Computed values

Crystal & Space group & Functional & Result \\
\hline
InCuBaSe3 & Cmcm, orthorhombic & r2SCAN+rVV10 & avg. on-site spring constant k of Ba 61 N/m; avg. on-site spring constant k of Cu 54 N/m; avg. on-site spring constant k of In 84 N/m; avg. on-site spring constant k of Se 84 N/m \\
ReBe$_{22}$ & Fd$\bar{3}$m & DFT (r2SCAN) & avg. on-site spring constant k of Re 314 N/m; avg. on-site spring constant k of Be 151 N/m \\
C$_4$H$_{14}$Al$_2$N$_2$O$_{10}$P$_2$ & P2$_1$/c & r2SCAN+rVV10 & avg. on-site spring constant k of N 875 N/m; avg. on-site spring constant k of H 238 N/m; avg. on-site spring constant k of Al 387 N/m; avg. on-site spring constant k of C 846 N/m; avg. on-site spring constant k of P 1045 N/m; avg. on-site spring constant k of O 388 N/m \\
CuScTe$_2$ & R3m & r2SCAN+rVV10 & avg. on-site spring constant k of Cu 72 N/m; avg. on-site spring constant k of Sc 96 N/m; avg. on-site spring constant k of Te 109 N/m \\
aluminum selenide (Al$_2$Se$_3$) & Cc & r2SCAN+rVV10 & avg. on-site spring constant k of Al 174 N/m; avg. on-site spring constant k of Se 139 N/m \\
G-phase Ti$_6$Co$_{16}$Si$_7$ & - & DFT (r2SCAN) & avg. on-site spring constant k of Ti 114 N/m; avg. on-site spring constant k of Co 219 N/m; avg. on-site spring constant k of Si 222 N/m \\
MgPd$_2$ & Pnma & DFT (r2SCAN) & avg. on-site spring constant k of Mg 94 N/m; avg. on-site spring constant k of Pd 110 N/m \\
MgCoPdO$_4$ & Imma & r2SCAN+U & avg. on-site spring constant k of Mg 173 N/m; avg. on-site spring constant k of Co 198 N/m; avg. on-site spring constant k of Pd 595 N/m; avg. on-site spring constant k of O 211 N/m \\
Ho2PbS4 & Pnma, orthorhombic & DFT (r2SCAN) & avg. on-site spring constant k of Pb 39 N/m; avg. on-site spring constant k of Ho 134 N/m; avg. on-site spring constant k of S 99 N/m \\
Mg3Ta2O8 & Cmce & DFT (r2SCAN) & avg. on-site spring constant k of Mg 160 N/m; avg. on-site spring constant k of Ta 800 N/m; avg. on-site spring constant k of O 256 N/m \\
Ag2B2SeS3 & C2 & DFT (r2SCAN) & avg. on-site spring constant k of Ag 51 N/m; avg. on-site spring constant k of B 194 N/m; avg. on-site spring constant k of Se 165 N/m; avg. on-site spring constant k of S 200 N/m \\
SCBO (SrCu$_2$(BO$_3$)$_2$) & I$\bar{4}$2m & DFT (r2SCAN) & avg. on-site spring constant k of Sr 100 N/m; avg. on-site spring constant k of Cu 254 N/m; avg. on-site spring constant k of B 625 N/m; avg. on-site spring constant k of O 331 N/m \\
CuGe$_2$P$_3$ & Cc & DFT (r2SCAN) & avg. on-site spring constant k of Cu 118 N/m; avg. on-site spring constant k of Ge 203 N/m; avg. on-site spring constant k of P 196 N/m \\
Ca3EuBr8 & R-3m & r2SCAN+rVV10 & avg. on-site spring constant k of Ca 82 N/m; avg. on-site spring constant k of Eu 90 N/m; avg. on-site spring constant k of Br 53 N/m \\
SrMgV(PO4)2 & P-1 & r2SCAN+U & avg. on-site spring constant k of Sr 101 N/m; avg. on-site spring constant k of Mg 161 N/m; avg. on-site spring constant k of V 253 N/m; avg. on-site spring constant k of P 1010 N/m; avg. on-site spring constant k of O 338 N/m \\
SrAgScSe$_3$ & P2$_1$/m & DFT (r2SCAN) & avg. on-site spring constant k of Ag 72 N/m; avg. on-site spring constant k of Sr 58 N/m; avg. on-site spring constant k of Sc 97 N/m; avg. on-site spring constant k of Se 92 N/m \\
Ag$_2$ScInO$_4$ & P$\bar{3}$m1 & DFT (r2SCAN) & avg. on-site spring constant k of Ag 127 N/m; avg. on-site spring constant k of Sc 222 N/m; avg. on-site spring constant k of In 283 N/m; avg. on-site spring constant k of O 191 N/m \\
BaSr$_3$S$_4$ & P4/mmm & r2SCAN+rVV10 & avg. on-site spring constant k of Ba 100 N/m; avg. on-site spring constant k of Sr 76 N/m; avg. on-site spring constant k of S 75 N/m \\
Y$_2$Zn$_{17}$ & R$\bar{3}$m & DFT (r2SCAN) & avg. on-site spring constant k of Y 98 N/m; avg. on-site spring constant k of Zn 88 N/m \\
MgZnTi$_2$O$_6$ & R3 & DFT (r2SCAN) & avg. on-site spring constant k of Mg 155 N/m; avg. on-site spring constant k of Zn 132 N/m; avg. on-site spring constant k of Ti 390 N/m; avg. on-site spring constant k of O 215 N/m \\
Ba$_2$BiF$_8$ & Imm2 & DFT (r2SCAN) & avg. on-site spring constant k of Ba 91 N/m; avg. on-site spring constant k of Bi 344 N/m; avg. on-site spring constant k of F 75 N/m \\
Cr$_3$Rh & Pm$\bar{3}$n & DFT (r2SCAN) & avg. on-site spring constant k of Cr 129 N/m; avg. on-site spring constant k of Rh 158 N/m \\
alumotantite (aluminum tantalate) & - & DFT (r2SCAN) & avg. on-site spring constant k of Al 315 N/m; avg. on-site spring constant k of Ta 499 N/m; avg. on-site spring constant k of O 264 N/m \\
BiInGa2S6 & C2/c & DFT (r2SCAN) & avg. on-site spring constant k of Bi 109 N/m; avg. on-site spring constant k of In 107 N/m; avg. on-site spring constant k of Ga 166 N/m; avg. on-site spring constant k of S 122 N/m \\
CuMnO$_3$ & P$\bar{1}$ & r2SCAN+U & avg. on-site spring constant k of Cu 181 N/m; avg. on-site spring constant k of Mn 434 N/m; avg. on-site spring constant k of O 229 N/m \\
lithium trihydrogen selenite (Li(H$_2$SeO$_3$)(HSeO$_3$)) & Pc & DFT (r2SCAN) & avg. on-site spring constant k of Li 42 N/m; avg. on-site spring constant k of H 188 N/m; avg. on-site spring constant k of Se 561 N/m; avg. on-site spring constant k of O 296 N/m \\
BaAg$_4$Te$_3$ & P4/mmm & r2SCAN+rVV10 & avg. on-site spring constant k of Ag 34 N/m; avg. on-site spring constant k of Ba 39 N/m; avg. on-site spring constant k of Te 78 N/m \\
double perovskite Ba$_2$HoRuO$_6$ & - & DFT (r2SCAN) & avg. on-site spring constant k of Ba 88 N/m; avg. on-site spring constant k of Ho 261 N/m; avg. on-site spring constant k of Ru 555 N/m; avg. on-site spring constant k of O 169 N/m \\
K2MnF6 & Fm-3m & r2SCAN+U & avg. on-site spring constant k of K 33 N/m; avg. on-site spring constant k of Mn 691 N/m; avg. on-site spring constant k of F 142 N/m \\
FeSnSbO$_6$ & P4$_2$nm & r2SCAN+U & avg. on-site spring constant k of Fe 239 N/m; avg. on-site spring constant k of Sn 418 N/m; avg. on-site spring constant k of Sb 559 N/m; avg. on-site spring constant k of O 240 N/m \\
K2NiF4-type dicalcium silicate & - & DFT (r2SCAN) & avg. on-site spring constant k of Ca 152 N/m; avg. on-site spring constant k of Si 439 N/m; avg. on-site spring constant k of O 237 N/m \\
CuNiGaF$_6$ & P$\bar{3}$1c & r2SCAN+U & avg. on-site spring constant k of Cu 43 N/m; avg. on-site spring constant k of Ni 235 N/m; avg. on-site spring constant k of Ga 351 N/m; avg. on-site spring constant k of F 123 N/m \\